Calculations on Bi4Cd3Ba2 [Cmce] with r2SCAN+rVV10 yield a per-atom electron population of the occupied Ba(5p) states of 6.0, an occupied Ba 5p band center relative to the Fermi level of -13.78 eV, a per-atom electron population of the occupied Cd(4d) states of 10, an occupied Cd 4d band center relative to the Fermi level of -8.96 eV, a per-atom electron population of the occupied Bi(6s) states of 1.9 and an occupied Bi 6s band center relative to the Fermi level of -10.59 eV.

Calculations on Ce2BaK3O6 [C2/m] with r2SCAN+U yield a per-atom electron population of the occupied Ce(4f) states of 1.0, an occupied Ce 4f band center relative to the Fermi level of -1.39 eV, a per-atom electron population of the occupied O(2p) states of 5.0 and an occupied O 2p band center relative to the Fermi level of -3.26 eV.

Calculations on Pd2EuGe [Pnma] with r²SCAN yield a per-atom electron population of the occupied Eu(5d) states of 1.6, an occupied Eu 5d band center relative to the Fermi level of -2.97 eV, a per-atom electron population of the occupied Eu(4f) states of 6.8, an occupied Eu 4f band center relative to the Fermi level of -0.26 eV, a per-atom electron population of the occupied Pd(4d) states of 9.3 and an occupied Pd 4d band center relative to the Fermi level of -3.12 eV.

Calculations on CoCd3Ca3O8 [R-3m] with r2SCAN+U yield a per-atom electron population of the occupied Cd(4d) states of 10, a barycentre of the filled part of the Cd 4d band referenced to the valence band edge Ev of -6.59 eV, a per-atom electron population of the occupied Co(3d) states of 6.9, a barycentre of the filled part of the Co 3d band referenced to the valence band edge Ev of -3.32 eV, a per-atom electron population of the occupied O(2p) states of 5.2 and a barycentre of the filled part of the O 2p band referenced to the valence band edge Ev of -1.95 eV.

Calculations on Hf2ScYP4 [P2/m] with r²SCAN yield a per-atom electron population of the occupied Y(4d) states of 2.2, a per-atom electron population of the occupied Sc(3d) states of 1.8, an occupied Sc 3d band center relative to the Fermi level of -3.16 eV, a per-atom electron population of the occupied Hf(5d) states of 3.0, a per-atom electron population of the occupied P(3p) states of 3.9 and an occupied P 3p band center relative to the Fermi level of -3.78 eV.

Calculations on Ir2Zn11 [I-43m] with r²SCAN yield a per-atom electron population of the occupied Ir(5d) states of 8.6, an occupied Ir 5d band center relative to the Fermi level of -2.75 eV, a per-atom electron population of the occupied Zn(3d) states of 10 and an occupied Zn 3d band center relative to the Fermi level of -7.55 eV.

Calculations on MnZnKCl5 [C2/c] with r2SCAN+U+rVV10 yield a per-atom electron population of the occupied Cl(3p) states of 5.7 and a barycentre of the filled part of the Cl 3p band referenced to the valence band edge Ev of -2.13 eV.

With r²SCAN, we obtain for Ni4VZr4P4 [I4/m] a per-atom electron population of the occupied Zr(4d) states of 3.3, an occupied Zr 4d band center relative to the Fermi level of -2.76 eV, a per-atom electron population of the occupied V(3d) states of 3.9, an occupied V 3d band center relative to the Fermi level of -1.22 eV, a per-atom electron population of the occupied Ni(3d) states of 8.9 and an occupied Ni 3d band center relative to the Fermi level of -2.18 eV.

With r2SCAN+rVV10, we obtain for ZrMnS4 [P2/m] a per-atom electron population of the occupied Mn(3d) states of 5.2, a barycentre of the filled part of the Mn 3d band referenced to the valence band edge Ev of -3.58 eV, a per-atom electron population of the occupied Zr(4d) states of 2.6, a per-atom electron population of the occupied S(3p) states of 4.6 and a barycentre of the filled part of the S 3p band referenced to the valence band edge Ev of -2.82 eV.

With r2SCAN+U, we obtain for NbCrO4 [Pbcn] a per-atom electron population of the occupied Cr(3d) states of 4.1, a barycentre of the filled part of the Cr 3d band referenced to the valence band edge Ev of -2.23 eV, a per-atom electron population of the occupied Nb(4d) states of 2.5, a barycentre of the filled part of the Nb 4d band referenced to the valence band edge Ev of -4.56 eV, a per-atom electron population of the occupied O(2p) states of 4.9 and a barycentre of the filled part of the O 2p band referenced to the valence band edge Ev of -3.39 eV.

Calculations on GaY3O [Pm-3m] with r²SCAN yield a per-atom electron population of the occupied O(2p) states of 4.8 and an occupied O 2p band center relative to the Fermi level of -6.83 eV.

With r²SCAN, we obtain for Rh4PdPt4 [I4/mmm] a per-atom electron population of the occupied Rh(4d) states of 8.1, an occupied Rh 4d band center relative to the Fermi level of -2.77 eV, a per-atom electron population of the occupied Pd(4d) states of 9.2, an occupied Pd 4d band center relative to the Fermi level of -3.21 eV, a per-atom electron population of the occupied Pt(5d) states of 8.9 and an occupied Pt 5d band center relative to the Fermi level of -3.56 eV.

Calculations on Zn2CeBaSi2 [P-3m1] with r²SCAN yield a per-atom electron population of the occupied Ba(5p) states of 6.0, an occupied Ba 5p band center relative to the Fermi level of -13.87 eV, a per-atom electron population of the occupied Ce(5d) states of 2.4, an occupied Ce 5d band center relative to the Fermi level of -2.39 eV, a per-atom electron population of the occupied Ce(4f) states of 1.1 and an occupied Ce 4f band center relative to the Fermi level of -0.39 eV.

Calculations on Cr2YBaO8 [C2] with r2SCAN+U yield a per-atom electron population of the occupied O(2p) states of 4.8 and a barycentre of the filled part of the O 2p band referenced to the valence band edge Ev of -4.30 eV.

Calculations on Ir2Rh4La9 [P-3c1] with r²SCAN yield a per-atom electron population of the occupied La(5d) states of 2.0, an occupied La 5d band center relative to the Fermi level of -2.14 eV, a per-atom electron population of the occupied La(4f) states of 0.2, an occupied La 4f band center relative to the Fermi level of -2.15 eV, a per-atom electron population of the occupied Rh(4d) states of 8.4 and an occupied Rh 4d band center relative to the Fermi level of -2.54 eV.

With r2SCAN+U, we obtain for Na2Fe(HPO3)2 [Pnma] a per-atom electron population of the occupied O(2p) states of 5.1 and a barycentre of the filled part of the O 2p band referenced to the valence band edge Ev of -4.46 eV.

With r²SCAN, we obtain for AuCa2Ge [P2_1/m] a per-atom electron population of the occupied Au(5d) states of 9.8, an occupied Au 5d band center relative to the Fermi level of -4.71 eV, a per-atom electron population of the occupied Ge(4s) states of 1.7, an occupied Ge 4s band center relative to the Fermi level of -8.09 eV, a per-atom electron population of the occupied Ge(4p) states of 4.0 and an occupied Ge 4p band center relative to the Fermi level of -1.75 eV.

With r²SCAN, we obtain for AgPt2Ca8 [Cm] a per-atom electron population of the occupied Pt(5d) states of 9.5, an occupied Pt 5d band center relative to the Fermi level of -3.17 eV, a per-atom electron population of the occupied Ag(4d) states of 9.9 and an occupied Ag 4d band center relative to the Fermi level of -4.86 eV.

With r2SCAN+rVV10, we obtain for Au4Sb2Te3 [C2/m] a per-atom electron population of the occupied Au(5d) states of 9.6, an occupied Au 5d band center relative to the Fermi level of -4.71 eV, a per-atom electron population of the occupied Sb(5s) states of 1.8, an occupied Sb 5s band center relative to the Fermi level of -9.26 eV, a per-atom electron population of the occupied Sb(5p) states of 3.2 and an occupied Sb 5p band center relative to the Fermi level of -3.65 eV.

Calculations on half-Heusler SnPdTi [F-43m] with r²SCAN yield a per-atom electron population of the occupied Ti(3d) states of 2.8, a barycentre of the filled part of the Ti 3d band referenced to the valence band edge Ev of -1.57 eV, a per-atom electron population of the occupied Pd(4d) states of 9.2, a barycentre of the filled part of the Pd 4d band referenced to the valence band edge Ev of -4.01 eV, a per-atom electron population of the occupied Sn(5s) states of 1.4 and a barycentre of the filled part of the Sn 5s band referenced to the valence band edge Ev of -7.58 eV.

With r²SCAN, we obtain for AuAgY3 [Cmcm] a per-atom electron population of the occupied Y(4d) states of 2.1, an occupied Y 4d band center relative to the Fermi level of -1.70 eV, a per-atom electron population of the occupied Ag(4d) states of 9.7, an occupied Ag 4d band center relative to the Fermi level of -5.29 eV, a per-atom electron population of the occupied Au(5d) states of 9.6 and an occupied Au 5d band center relative to the Fermi level of -4.98 eV.

With r²SCAN, we obtain for BeCdS2 [Pna2_1] a per-atom electron population of the occupied Cd(4d) states of 10, a barycentre of the filled part of the Cd 4d band referenced to the valence band edge Ev of -7.56 eV, a per-atom electron population of the occupied S(3p) states of 4.8 and a barycentre of the filled part of the S 3p band referenced to the valence band edge Ev of -2.26 eV.

Calculations on PdRhNi [Pmm2] with r²SCAN yield a per-atom electron population of the occupied Ni(3d) states of 8.7, an occupied Ni 3d band center relative to the Fermi level of -2.17 eV, a per-atom electron population of the occupied Rh(4d) states of 8.2, an occupied Rh 4d band center relative to the Fermi level of -2.93 eV, a per-atom electron population of the occupied Pd(4d) states of 9.3 and an occupied Pd 4d band center relative to the Fermi level of -3.05 eV.

Calculations on CsEuW2O8 [C2/c] with r²SCAN yield a per-atom electron population of the occupied Cs(5p) states of 5.9, a barycentre of the filled part of the Cs 5p band referenced to the valence band edge Ev of -5.42 eV, a per-atom electron population of the occupied Eu(5d) states of 1.1, a barycentre of the filled part of the Eu 5d band referenced to the valence band edge Ev of -2.78 eV, a per-atom electron population of the occupied Eu(4f) states of 6.2 and a barycentre of the filled part of the Eu 4f band referenced to the valence band edge Ev of -0.93 eV.